We ran Meep, on r2SCAN on AlHf₃N (Cmcm, orthorhombic) and found that its wire-grid extinction ratio at 248 nm is 27.2 dB and its wire-grid transmittance at 248 nm is 44 %. We ran Meep, on r2SCAN+rVV10 on InZr₂Sc (P4/mmm, tetragonal) and found that its wire-grid extinction ratio at 248 nm is 21.4 dB and its wire-grid transmittance at 248 nm is 43 %. When Ruddlesden-Popper MnSr₂O₄ is calculated with Meep, on r2SCAN with the gap of HSE06, the wire-grid extinction ratio at 248 nm is 22.7 dB and the wire-grid transmittance at 248 nm is 49 %. We ran Meep, on r2SCAN with the gap of HSE06 on chalcopyrite LiGaTe2 (I-42d) (gap: HSE06, wavelength: 248, period: 100, width: 30, height: 100) and found that its wire-grid extinction ratio at 248 nm is 29.4 dB and its wire-grid transmittance at 248 nm is 54 %.